Simulation summary

With HSE06, we obtain for thortveitite-type Ca$_2$As$_2$O$_7$ (001) (half a plane of Ca termination above 2 O, from the bulk band edges) an EA of 3.01 eV.
Calculations on hydrogen in an interstitial position in skutterudite IrAs$_3$ with r2SCAN with HSE06 band edges yield an acceptor level (0/-1) above E$_v$ of 0.66 eV and an acceptor level (0/-1) below E$_c$ of 0.10 eV.
Calculations on substitutional holmium on the sodium site in TmNa$_2$RbF$_6$ [R3] (at (0, 0, 0.22) on Wyckoff site 3a, growth optimized to form this defect) with r2SCAN with HSE06 band edges (remark: further charges may be stable) yield an energy of formation for net charge +2 with the electron chemical potential at the VBM of -12.02 eV, an energy of formation for net charge +1 with the electron chemical potential at the VBM of -5.04 eV, an energy of formation for net charge 0 with the electron chemical potential at the VBM of 1.86 eV, an energy of formation for net charge -1 with the electron chemical potential at the VBM of 10.33 eV and an energy of formation for net charge -2 with the electron chemical potential at the VBM of 19.59 eV.
Calculations on Ti on Zr's site next to a vacancy of O in monoclinic ZrO2 [P21/c] with r²SCAN yield a lowest total energy found for defects 3.61 Å apart minus that of the nearest pair in the +2 charge state of 0.46 eV, a lowest total energy found for defects 3.75 Å apart minus that of the nearest pair in the +2 charge state of 0.50 eV, a lowest total energy found for defects 3.96 Å apart minus that of the nearest pair in the +2 charge state of 0.52 eV, a lowest total energy found for defects 4.31 Å apart minus that of the nearest pair in the +2 charge state of 0.38 eV, a lowest total energy found for defects 4.57 Å apart minus that of the nearest pair in the +2 charge state of 0.44 eV and a lowest total energy found for defects 4.81 Å apart minus that of the nearest pair in the +2 charge state of 0.49 eV.
Calculations on PbGeP$_2$O$_8$ (100) [C2/c] (half a plane of Pb termination above O, from the bulk band edges) with HSE06 yield an E$_{vac}$ − E$_{VBM}$ of 6.87 eV.
With r²SCAN, we obtain for the (110) surface of scheelite-type BaWO4 [I41/a] (ending in O over O, from the bulk band edges) an EA of 2.27 eV.
Calculations on the (100) surface of K2Na(NH2)3 [P42/m] (ending in half a plane of K over 2 H, from the bulk band edges) with HSE06 yield an E$_{vac}$ − E$_{VBM}$ of 3.50 eV.
Calculations on Ta$_2$Pr$_2$O$_7$Cl$_2$ (40$\bar{1}$) [C2/m] (Cl termination above O, from the bulk band edges) with r²SCAN (remark: 4f levels left out) yield an E$_{vac}$ − E$_{VBM}$ of 7.35 eV.
With HSE06, we obtain for ZnCdMg$_{14}$O$_{16}$ (100) [Pmmm] (Mg$_6$CdZnO$_8$ termination above Mg$_8$O$_8$, from the bulk band edges) an E$_{vac}$ − E$_{VBM}$ of 4.59 eV.
Calculations on a vacant oxygen site in DyI$_3$O$_9$ [P2$_1$/c] (Wyckoff position 4e at (0.22, 0.21, 0.82), chemical potentials fixed by the host's decomposition products) with r2SCAN with HSE06 band edges (remark: further charges may be stable) yield an energy of formation for net charge +2 with the electron chemical potential at the VBM of -2.01 eV, an energy of formation for net charge +1 with the electron chemical potential at the VBM of -0.36 eV and an energy of formation for net charge 0 with the electron chemical potential at the VBM of 1.71 eV.
With r²SCAN, we obtain for a random mixed crystal of TiVGaC [P6$_3$/mmc] a ΔH$_f$ of -0.72 eV per atom.
With r²SCAN, we obtain for a random mixed crystal of B$_{0.969}$Ga$_{0.031}$P [F$\bar{4}$3m] a V/N of 11.9 Å3/atom.